Calculations on Pd₈Al₂Ge (Immm, orthorhombic) with r2SCAN yield a Pd 4d PDOS per atom integrated over occupied states of 9.3, an occupied Pd 4d band center relative to the Fermi level of -2.94 eV, an Al 3p PDOS per atom integrated over occupied states of 2.0, an occupied Al 3p band center relative to the Fermi level of -3.65 eV, a Ge 4s PDOS per atom integrated over occupied states of 1.4 and an occupied Ge 4s band center relative to the Fermi level of -9.21 eV.